{"compound": "ordered FeSe0.5S1.5", "space_group": "P21, #4", "method": "r²SCAN", "r2SCAN electronic dielectric constant": 15.82}
{"compound": "SrPdSn3", "space_group": "I4mm", "method": "GGA-PBE", "calculated energy gap [eV]": 0.00}
{"compound": "CaMn4Fe3O12", "space_group": "Im-3", "method": "r2SCAN+U", "magnetic moment [μB per atom]": 1.20}
{"compound": "Al3 B1 N4", "space_group": "Pmn21, #31", "method": "HSE", "calculated lowest direct bandgap [eV]": 6.04}
{"compound": "H1 Li1 Se1", "space_group": "Ama2, #40", "method": "r2SCAN+rVV10", "atomic volume [Å3/atom]": 17.9}
{"compound": "Gd1 Ni1 P1", "space_group": "P63/mmc, #194", "method": "r²SCAN", "rigidity modulus [GPa]": 65, "elastic modulus [GPa]": 167}
{"compound": "IrVO4", "space_group": "P-421m", "method": "r²SCAN", "theoretical density [g cm⁻³]": 8.35, "decomposition energy ΔE_d (compound minus competing phases) [meV/atom]": 25, "energy of cohesion [eV per atom]": 5.64, "N(E_F) [per eV per atom]": 0.13}
{"compound": "Br9 Tl3 Y2", "space_group": "P-3m1, #164", "method": "r2SCAN+rVV10", "atomic volume [Å3/atom]": 34.1}